a-SiO2 with an OH site density of 4.1 sites/nm², reaction O-H* + Hf(MeCp)2Me(OMe) → O-Hf(MeCp)2(OMe)* + CH4 (Hf(MeCp)2Me(OMe) = methoxo(methyl)bis(methylcyclopentadienyl)hafnium) at a full inhibitor layer of butylphosphonic acid (bound by BuPO3H2 + OH* → PC4H10O3* + H2O; 3.4 per nm²), less one molecule per cell,, 1.45 nm² cell | r2SCAN+rVV10 (remark: a spectator ligand has slipped on or left its metal; one patch of a glass that a learned potential made; the slab has a lower form) | reacting H-C distance at the transition state 1.37 Å | reacting Hf-O distance at the transition state 3.63 Å | reacting O-H distance at the transition state 1.25 Å | reacting Hf-C distance at the transition state 2.48 Å